| Compound | Space group | System | Theory | Remark | Result |
|---|---|---|---|---|---|
| Ag$_2$HgGeSe$_3$S | Cm | conduction electrons | HSE06 + SOC | - | maximum S²σ/τ at 300 K 1.4 ×10¹⁰ W/(m K² s); maximum S²σ/τ at 600 K 3.8 ×10¹⁰ W/(m K² s); maximum S²σ/τ at 900 K 8.4 ×10¹⁰ W/(m K² s) |
| barium lanthanum zinc oxide BaLa$_2$ZnO$_5$ | I4/mcm | conduction electrons | r2SCAN + SOC | - | maximum S²σ/τ at 300 K 4.8 ×10¹⁰ W/(m K² s); maximum S²σ/τ at 600 K 12 ×10¹⁰ W/(m K² s); maximum S²σ/τ at 900 K 19 ×10¹⁰ W/(m K² s) |
| sodium lithium sulfide NaLiS | P4/nmm | free holes | r2SCAN + SOC | - | maximum S²σ/τ at 300 K 27 ×10¹⁰ W/(m K² s); maximum S²σ/τ at 600 K 57 ×10¹⁰ W/(m K² s); maximum S²σ/τ at 900 K 77 ×10¹⁰ W/(m K² s) |
| sylvanite AgAuTe$_4$ | - | free holes | r2SCAN + SOC | The undoped crystal's own electrons and holes change the coefficient by 10 μV/K or more up to 10²⁰ per cm³ at 300 K, up to 10²⁰ at 600 K and up to 10²⁰ at 900 K, and the second set's often at heavier doping and lower temperature too. Those values, of which some even have their sign reversed, hang on the overlap, and on giving electrons and holes the same relaxation time. r2SCAN can close a real gap. HSE06 gives these bands a gap of 0.05 eV | (S²σ/τ)_max at T = 600 K subject to abs(S) ≥ 100 μV/K 30 ×10¹⁰ W/(m K² s) |